DFT results

the reaction AlH3(N(CH3)3)* → AlH3* + N(CH3)3* on Al-terminated θ-CuAl2(001) precovered with 1.1 iPr-amd per nm² (1.83 nm² cell, iPr-amd: N,N'-diisopropylacetamidinate) was studied in r2SCAN+rVV10//rev-vdW-DF2 (remark: the same calculation in rev-vdW-DF2 missed its lab check on clean surfaces' barriers; the clean surface's cell may differ in width), where its transition-state energy relative to that on the clean surface, both referenced to the gas phase equals 0.19 eV. Within LAK on r2SCAN geometries, an O atom (bonded to 3 In and 1 Ga at 1.90 to 2.29 Å) in amorphous oxide of In and Ga in the atomic ratio 1:1 (quenched structure 7, no defects) (remark: such values missed their lab check; a learned potential made the glass) is found to have a C_Q(¹⁷O) of 1.91 MHz. Within DD-PBE0 on HSE06 geometries, Re replacing Ti (Re_Ti) in antiferrodistortive SrTiO3 (charge state +2, total spin 1/2, approximate point group C1) (remark: some of the distortion may be the host's own) is found to have an integrated spin density summed over all O sites of 0.30 electrons, an integrated spin density summed over all Re sites of 0.63 electrons, an integrated spin density summed over all Sr sites of 0.01 electrons and an integrated spin density summed over all Ti sites of 0.07 electrons. the first intermediate in the aqueous cleavage of the Si-O bond of SiF-O at a bridgehead of the cage Si(OSiH2O)3SiH (a cluster model of SiO2) by HF with H3O⁺ (3 further explicit waters, etchant at 1 mol/L, its parts already together, associative path; at this point: adduct) was studied in ωB97M-V/SMD//B3LYP-D4, where its Wiberg bond order (WBO) of the silicon–oxygen bond to the leaving group equals 0.49, its central Si atomic charge (IAO) equals 1.95 e and its q_IAO(leaving O) equals -0.97 e. Within HSE06 on r2SCAN+rVV10 geometries, polar orthorhombic ZrO2 (space group 29) with cation-site Al at 12.5% and compensating O vacancies on 3.12% of the O sublattice ((111) film, in-plane biaxial strain 0%, a single quasi-random Zr28Al4O62 configuration) (remark: not checked against measurements; the polar phase is strongly distorted) is found to have a theoretical electronic band gap (counting any defect levels) of 5.35 eV. Within r2SCAN+rVV10, the reaction Si-O + HBr → Si-Br + H-O of one molecule with one Si-O bond in amorphous SiO2 (OH/Si = 1/6, modeled as Si36O75H6) (once reacted, at one 1.61-Å bond, selected as giving a low product energy, whose attacked Si carries 4 O and whose leaving O carries 2 Si set at 141° to the bond) (remark: the glass is a bond-switching model) is found to have a d(Si–O) between the attacked and leaving atoms of 3.16 angstrom, a distance between the attacked Si and the Br of the molecule of 2.20 angstrom, a r(Br_mol···H_transferred) of 3.18 angstrom and a distance d(O–H) between the leaving and transferred atoms of 0.97 angstrom. the pre-reaction complex of the gas-phase protolysis HfCl2F2 + HF → HfClF3 + HCl (spin multiplicity 1) was studied in PW6B95-D3(BJ)//ωB97X-D3(BJ) (remark: not checked against measurements), where its H − H(separated reactants) at 298 K equals -32.0 kJ/mol. Within r2SCAN+rVV10, the etch step CH2F2(g) → CH2 (on 1 Si) + 2 F (each on 1 Si) (CH2F2 breaking its C-F bond) on bare 4H polytype SiC(11-20) (periodic surface cell, 1.07 nm² in area) (remark: not checked against measurements; its electronic state is in doubt) is found to have a reaction energy relative to the separated reactants of -3.78 eV.